Compound & Space group & Case & Method & Remark & Dissociative adsorption barrier of gas-phase H$_2$O (r2SCAN) [eV] \\
\hline
Ti-V-Ga compound Ti$_6$VGa$_5$ & P2/m & (001) face & r2SCAN meta-GGA & on (001), with the saddle 0.42 eV below the gas & 0.00 \\